DFT results

1. W(110) (clean surface), reaction Hf(NMe2)4 → C8H23HfN4* + H* (by C-H scission; Hf(NMe2)4 = tetrakis(dimethylamido)hafnium) at a full inhibitor layer of (dimethylamino)trimethylsilane (bound by SiMe3(NMe2) → SiC5H14N* + ½ H2; 2.0 per nm²), less one molecule per cell,, 1.48 nm² cell, gas at 10 Pa: transition-state theory on r2SCAN+rVV10 (remark: not checked against measurements; an unconfirmed saddle; with estimated vibrations) log10 of the net rate per site in s⁻¹ at 150 °C, for this reaction in the absence of competing ones 4.1, log10 of the net rate per site in s⁻¹ at 250 °C, for this reaction in the absence of competing ones 4.1, log10 of the net rate per site in s⁻¹ at 350 °C, for this reaction in the absence of competing ones 4.0
2. amorphous SiO2 with 4.1 OH per nm², reaction O-[C4H12NSi]* + Ti(NMe2)4 → O-Ti(NMe2)3* + [C4H12NSi]NMe2 (Ti(NMe2)4 = tetrakis(dimethylamido)titanium) at a full inhibitor layer of bis(dimethylamino)dimethylsilane (bound by SiMe2(NMe2)2 + H* → SiC4H12N* + C2H7N; 2.1 per nm²), less one molecule per cell,, 1.45 nm² cell, gas at 10 Pa: transition-state theory on r2SCAN+rVV10 (remark: not checked against measurements; a higher saddle may lie on the way; an unconfirmed saddle; one patch of a glass that a learned potential made; the reference layer relaxed to a lower form; the slab has a lower form; with estimated vibrations) log10 of the net rate per site in s⁻¹ at 150 °C, for this reaction in the absence of competing ones -12.3, log10 of the net rate per site in s⁻¹ at 250 °C, for this reaction in the absence of competing ones -10.6, log10 of the net rate per site in s⁻¹ at 350 °C, for this reaction in the absence of competing ones -9.3
3. amorphous Si₃N₄, surface groups: 4.3 NH₂/nm² + 4.3 NH/nm², reaction [C5H7O2]* + Mo(MeCp)(CO)2(NO) → [C5H7O2]Mo(MeCp)(CO)(NO)* + CO (Mo(MeCp)(CO)2(NO) = dicarbonyl(methylcyclopentadienyl)(nitrosyl)molybdenum) at a full inhibitor layer of acetylacetone (enol) (bound by Hacac + NH2* → C5H7O2* + NH3; 3.4 per nm²), less one molecule per cell,, 1.16 nm² cell, gas at 10 Pa: transition-state theory on HSE06-D3(BJ)//r2SCAN+rVV10 (remark: not checked against measurements; an unconfirmed saddle; its edge-sharing tetrahedra may be unusually reactive; one patch of a glass that a learned potential made; the slab has a lower form; with estimated vibrations) log10 of the net rate per site in s⁻¹ at 150 °C, for this reaction in the absence of competing ones -14.7, log10 of the net rate per site in s⁻¹ at 250 °C, for this reaction in the absence of competing ones -12.0, log10 of the net rate per site in s⁻¹ at 350 °C, for this reaction in the absence of competing ones -10.2
4. Mo(110) (clean surface), reaction MoO2Cl2 → MoO2Cl* + Cl* at a full inhibitor layer of pyrrole (bound by pyrrole → C4H4N* + ½ H2; 4.6 per nm²), 1.54 nm² cell, gas at 10 Pa: transition-state theory on r2SCAN+rVV10 (remark: not checked against measurements; from a constrained structure, not a true saddle; other bonds change too; the adsorbed precursor is ionized, so this holds only at about one per cell; the inhibitors move aside, over an unknown barrier; the product can fall back, so it assumes a further step that takes 1 s; the top may be a constrained point on the way into the layer; with estimated vibrations) log10 of the net rate per site in s⁻¹ at 250 °C, for this reaction in the absence of competing ones -1.9, log10 of the net rate per site in s⁻¹ at 400 °C, for this reaction in the absence of competing ones -4.7, log10 of the net rate per site in s⁻¹ at 550 °C, for this reaction in the absence of competing ones -6.4
5. amorphous Al₂O₃ with 7.2 OH/nm², reaction O-H* + GaCl3 → O-GaCl2* + HCl at a full inhibitor layer of (dimethylamino)trimethylsilane (bound by SiMe3(NMe2) + H* → SiC3H9* + C2H7N; 2.7 per nm²), less one molecule per cell,, 1.11 nm² cell, gas at 10 Pa: transition-state theory on HSE06-D3(BJ)//r2SCAN+rVV10 (remark: not checked against measurements; from a constrained structure, not a true saddle; one patch of a glass that a learned potential made; the slab has a lower form; the true top may be higher; with estimated vibrations) log10 of the net rate per site in s⁻¹ at 150 °C, for this reaction in the absence of competing ones -3.0, log10 of the net rate per site in s⁻¹ at 250 °C, for this reaction in the absence of competing ones 0.1, log10 of the net rate per site in s⁻¹ at 350 °C, for this reaction in the absence of competing ones 2.1
6. hydroxylated ZrO₂(1̄11) in the monoclinic phase, with 4.5 bridging OH/nm², reaction O-H* + MoO2Cl2 → O-MoO2Cl* + HCl at a full inhibitor layer of butylphosphonic acid (bound by BuPO3H2 + OH* → PC4H10O3* + H2O; 4.5 per nm²), less one molecule per cell,, 1.33 nm² cell, gas at 10 Pa: transition-state theory on r2SCAN+rVV10 (remark: not checked against measurements; from a constrained structure, not a true saddle; the reference layer relaxed to a lower form; with estimated vibrations) log10 of the net rate per site in s⁻¹ at 250 °C, for this reaction in the absence of competing ones -4.0, log10 of the net rate per site in s⁻¹ at 400 °C, for this reaction in the absence of competing ones -3.5, log10 of the net rate per site in s⁻¹ at 550 °C, for this reaction in the absence of competing ones -3.1
7. O-terminated TiN(111) with 1 ML O on the sites of the next N layer and H on 1/3 of the O atoms, reaction O-H* + hexyne → O-(hexyne·H)* (hexyne = 3-hexyne), 0.93 nm² cell, gas at 10 Pa: transition-state theory on r2SCAN+rVV10 (remark: this method missed its lab check on sticking probabilities; a higher saddle may lie on the way; its electronic state is in doubt; the product can fall back, so it assumes a further step that takes 1 s) log10 of the net rate per site in s⁻¹ at 150 °C, for this reaction in the absence of competing ones -0.8, log10 of the net rate per site in s⁻¹ at 250 °C, for this reaction in the absence of competing ones -2.2, log10 of the net rate per site in s⁻¹ at 350 °C, for this reaction in the absence of competing ones -4.2, log10 of the net rate per site in s⁻¹ at 450 °C, for this reaction in the absence of competing ones -5.6
8. Ru(0001) (clean surface), reaction [C5H14NSi]* + CoCp(CO)2 → C5H5* + [C5H14NSi]Co(CO)2* (CoCp(CO)2 = dicarbonyl(cyclopentadienyl)cobalt) at a full inhibitor layer of (dimethylamino)trimethylsilane (bound by SiMe3(NMe2) → SiC5H14N* + ½ H2; 1.9 per nm²), 1.57 nm² cell, gas at 10 Pa: transition-state theory on optB88-vdW//r2SCAN+rVV10 (remark: not checked against measurements; from a constrained structure, not a true saddle; with estimated vibrations) log10 of the net rate per site in s⁻¹ at 150 °C, for this reaction in the absence of competing ones -23.8, log10 of the net rate per site in s⁻¹ at 250 °C, for this reaction in the absence of competing ones -19.7, log10 of the net rate per site in s⁻¹ at 350 °C, for this reaction in the absence of competing ones -18.3